PBEsol at r2SCAN's lattice predicts that S at the N position neighboring a H interstitial defect in wurtzite GaN (charge 0, Cs symmetry) has a shortest H–Ga bond length at the defect of 1.630 angstrom.